Computed values

Q: What does DFT-r2SCAN give for KSr5Ru3Ta2O18 [R3]?
A: The magnetic moment is 0.00 μ_B/atom.

Q: What does DFT-r2SCAN give for hexagonal YMn₃Cu₂ [P6/mmm, No. 191] (remark: the magnetic order is undecided)?
A: The maximum on-site magnetic moment is 3.80 μ_B, the Js is 0.42 T, the modulus of the electron spin polarization P(EF) is 5 % and the E(lowest non-FM order) − E(FM) is -138 meV per magnetic atom.

Q: What does r²SCAN+D4 give for trigonal Bi₄As₂Te₃ [P3̄m1, No. 164]?
A: The E_f is -0.14 eV/atom.

Task: estimate the r²SCAN+rVV10 result for monoclinic Cu₂NiWS₅ [C2, No. 5].
Answer: magnetic moment 0.00 μ_B/atom

Task: estimate the DFT-r2SCAN result for monoclinic Li₂Zn₃P₂H₂ [P2₁, No. 4].
Answer: atomic volume 14.9 Å3/atom

Q: What does r²SCAN+DMFT at 600 K with a fixed double counting give for tetragonal CaCoSi [P4/nmm, No. 129] (double counting: fixed, bands: r2scan, kelvin: 600)?
A: The magnetic-ion PDOS normalized to the total DOS at the poorer DMFT gap edge (0 when the gap is absent or determined by a wide band) is 0.00 %.

Q: What does DFT-r2SCAN give for Fe3Ge [I4/mmm]?
A: The magnetic anisotropy field μ₀H_K calculated self-consistently with r²SCAN is -4.5 T, the magnetic hardness parameter κ (self-consistent r2SCAN) is 0.00, the upper bound on (BH)_max from self-consistent r2SCAN is 0 kJ/m³ and the r2SCAN saturation magnetization μ_0M_s is 1.87 T.

Task: estimate the DFT-r2SCAN result for orthorhombic Al₃BN₄ [Pmn2₁, No. 31].
Answer: magnetic moment 0.00 μ_B/atom

Task: estimate the r²SCAN+rVV10 result for BiRuO5 [P-1].
Answer: E_f -1.03 eV/atom

Q: What does DFT-r2SCAN give for trigonal TbCr₃Te₃ [P3̄m1, No. 164]?
A: The shear modulus G is 25 GPa and the elastic modulus (E) is 66 GPa.

Task: estimate the r²SCAN+rVV10 result for monoclinic PtTi₂Te₄ [Cm, No. 8].
Answer: calculated E_gap 0.00 eV

Task: estimate the r²SCAN+U result for Cu2Cd3O5 [Immm].
Answer: maximum on-site magnetic moment 0.57 μ_B, Js 0.00 T and E(lowest non-FM order) − E(FM) -165 meV per magnetic atom

Task: estimate the DFT-r2SCAN result for the (100) surface of KNi6O12 [I4/m].
Answer: vacuum work function 5.96 eV

Q: What does PBEsol+DMFT at 600 K with a fixed double counting give for TiTaMn2 [Fm-3m] (double counting: fixed, bands: pbesol, kelvin: 600)?
A: The magnetic-ion PDOS normalized to the total DOS at the poorer DMFT gap edge (0 when the gap is absent or determined by a wide band) is 0.00 %.

Task: estimate the r²SCAN+rVV10 result for monoclinic PtInS₄ [C2/m, No. 12].
Answer: volumetric mass density 5.74 g/cc, E_compound − E_competing phases 93 meV atom⁻¹ and crystal binding energy relative to isolated atoms 3.96 eV/atom

Q: What does DFT-r2SCAN give for monoclinic TiNbCrMnNi [Pm, No. 6]?
A: The volumetric mass density is 7.36 g/cc, the E_compound − E_competing phases is 74 meV atom⁻¹, the crystal binding energy relative to isolated atoms is 4.60 eV/atom and the density of states at the Fermi level is 0.52 per eV per atom.

Q: What does HSE06+D3 give for triclinic C₂₀H₁₈O₂N₄ [P1̄, No. 2]?
A: The calculated E_gap is 1.41 eV.

Task: estimate the PET-MAD, harmonic, on a structure that the potential relaxed and DFT didn't result for monoclinic Ga₄Ge₃ [C2/m, No. 12].
Answer: lowest Γ-point optical phonon frequency from a machine-learned potential (negative if imaginary) 15 cm⁻¹, MLIP highest zone-center phonon frequency without the non-analytical correction 298 cm⁻¹, lowest cell-doubling zone-boundary phonon frequency (MLIP, imaginary modes shown as negative) 8 cm⁻¹, wavenumber of the largest imaginary mode from a machine-learned force field (written as negative, 0 if absent) 0 cm⁻¹, highest phonon frequency from a machine-learned interatomic potential 298 cm⁻¹ and average vibrational frequency calculated with a machine-learned force field 154 cm⁻¹

Task: estimate the DFT-r2SCAN result for cubic Co₆PdPt [Fm3̄m, No. 225].
Answer: atomic volume 12.1 Å3/atom

Q: What does DFT-r2SCAN give for VNi6Al [P4/mmm]?
A: The E_f is -0.35 eV/atom.

Task: estimate the r²SCAN+rVV10 result for CoGaSe3 [C2/c].
Answer: E_f -0.44 eV/atom

Q: What does DFT-r2SCAN give for rhombohedral Rh₄Zn₃Si [R3̄m, No. 166]?
A: The atomic volume is 13.0 Å3/atom.

Task: estimate the DFT-r2SCAN result for hexagonal Co₄Ni₃B₃ [P6₃mc, No. 186].
Answer: E_f -0.15 eV/atom

Q: What does DFT-r2SCAN give for triclinic YAg₃PdO₄ [P1, No. 1]?
A: The maximum on-site magnetic moment is 1.09 μ_B, the Js is 0.00 T, the modulus of the electron spin polarization P(EF) is 0.00 % and the E(lowest non-FM order) − E(FM) is -8 meV per magnetic atom.

Task: estimate the DFT-r2SCAN result for trigonal BaGeIrO₆ [P312, No. 149].
Answer: stabilization energy of the most stable spin configuration found, collinear or not, relative to the trial's own configuration 5.6 meV per magnetic atom, stabilisation energy of non-collinear magnetic order at fixed crystal structure 4.5 meV per magnetic atom, angle between the nearest non-collinear spins 120 deg, energy gain of noncollinear order over the lowest collinear state 4.3 meV per magnetic atom, energy gain of noncoplanar order over the lowest coplanar or collinear state 0.0 meV per magnetic atom and magnetization allowing for noncollinear spins 0.00 T

Task: estimate the r²SCAN+rVV10 result for triclinic CuTiO₂(TeO₃) [P1̄, No. 2].
Answer: maximum on-site magnetic moment 0.66 μ_B, Js 0.00 T and E(lowest non-FM order) − E(FM) -3 meV per magnetic atom

Q: What does r²SCAN+rVV10 give for orthorhombic LiMg₃BiTe₂ [Pmn2₁, No. 31]?
A: The volumetric mass density is 4.28 g/cc, the E_compound − E_competing phases is 21 meV atom⁻¹ and the crystal binding energy relative to isolated atoms is 2.88 eV/atom.

Q: What does DFT-r2SCAN give for tetragonal LaMgNiN₃ [I4mm, No. 107]?
A: The atomic volume is 17.9 Å3/atom.

Task: estimate the DFT-r2SCAN result for monoclinic BiGaO₃ [Pc, No. 7].
Answer: calculated minimum direct energy gap 3.36 eV

Task: estimate the DFT-r2SCAN result for hexagonal Ca₃Ti₃Cu₄ [P6₃/m, No. 176] (remark: the magnetic order is undecided).
Answer: magnetic moment 0.00 μ_B/atom

In the lab, CaSe (Fm-3m) shows a formation enthalpy of -364 kJ/mol (cubic) and a cohesive energy of 191 kcal/mol (298 K).
Task: estimate the the RPA on formation and cohesion (on r²SCAN's orbitals) result for rock-salt CaSe.
Answer: random-phase-approximation (RPA) formation energy -2.29 eV/atom and RPA atomization energy per atom 4.26 eV/atom

Q: What does r²SCAN+rVV10 give for triclinic Pt₃GeSe₅ [P1̄, No. 2]?
A: The magnetic moment is 0.00 μ_B/atom.